DFT results

A neutral Sb vacancy (site 2 of 5) in rhombohedral Sb₁₀Se₃ (space group R3̄m, #166) (Sb-rich environment, 52 atoms per supercell) was studied in rVV10, where its E_form equals 1.5 eV.

A neutral Ni-on-Ta antisite in TaNiGe (space group P-62m) (27-atom cell, from the pure elements) was studied in HSE06 (remark: doubtful: it includes the strain energy of another functional's geometry), where its E_form equals 0.5 eV.